Formula  System  Theory  Remark  Result
OH adsorbed on the Rh(211) surface with 1.7 preadsorbed EtCp ligands per nm²  slab cell with a surface area of 1.78 nm²  rev-vdW-DF2  -  net adsorbate charge (Bader partitioning of the electron density) -0.45 e; change in surface work function after adsorption 0.04 eV; highest-frequency harmonic mode of the adsorbate 3580 1/cm
MoO2(acac)2 adsorbed on Mo(321) precovered with 5.4 CO per nm²  1.67 nm² cell, acac: acetylacetonate  rev-vdW-DF2  -  net adsorbate charge (Bader partitioning of the electron density) -2.93 e; change in surface work function after adsorption -0.78 eV; highest-frequency harmonic mode of the adsorbate 3110 1/cm
MoF5 adsorbed on Si-terminated Mo3Si(110) precovered with 14.8 H per nm²  slab cell with a surface area of 1.35 nm²  rev-vdW-DF2  the layer rearranges into a higher form than its reference, and a lower one may exist; it may split as it lands  net adsorbate charge (Bader partitioning of the electron density) -2.16 e; change in surface work function after adsorption 0.37 eV; highest-frequency harmonic mode of the adsorbate 616 1/cm
adsorbed SiH3CH3 on the Si-terminated CoSi2(111) slab with a preadsorbed acac coverage of 3.4 nm⁻²  1.49 nm² cell, acac: acetylacetonate  rev-vdW-DF2  the surface itself rearranges; the layer has a lower arrangement that the search missed  net adsorbate charge (Bader partitioning of the electron density) 0.00 e; change in surface work function after adsorption -0.09 eV; highest-frequency harmonic mode of the adsorbate 3024 1/cm
SiF3 on Ir(100)  -  rev-vdW-DF2  -  net adsorbate charge (Bader partitioning of the electron density) 0.30 e; ΔΦ (after minus before adsorption) at one adsorbate per 1.19 nm² 0.52 eV; highest-frequency harmonic mode of the adsorbate 874 1/cm
Ni(EtCp)2 adsorbed on Ni/Si-terminated NiSi(111) precovered with 7.8 Ni per nm²  1.54 nm² cell  rev-vdW-DF2  an adsorbate's ring lies on the surface, and has nearly left its metal  net adsorbate charge (Bader partitioning of the electron density) -0.26 e; change in surface work function after adsorption -0.93 eV; highest-frequency harmonic mode of the adsorbate 3141 1/cm
AlI3 adsorbed on Al/Ir-terminated IrAl(110) precovered with 4.9 I per nm²  1.02 nm² cell  rev-vdW-DF2  -  net adsorbate charge (Bader partitioning of the electron density) -0.07 e; change in surface work function after adsorption 0.54 eV; highest-frequency harmonic mode of the adsorbate 333 1/cm
BH2 adsorbed on the Ru(0001) surface precovered with 11.8 × 10^14 O atoms/cm²  slab cell with a surface area of 1.02 nm²  rev-vdW-DF2  -  net adsorbate charge (Bader partitioning of the electron density) 0.06 e; change in surface work function after adsorption -0.11 eV; highest-frequency harmonic mode of the adsorbate 2591 1/cm